DFT results

According to DFT-PBEsol, Si diffusion along the fcc Rh Σ3[11̄0](111) STGB (remark: the same calculation in r2SCAN missed its lab check) has a segregation energy from the energetically most favorable site in bulk rhodium (negative if exothermic) of -0.07 eV.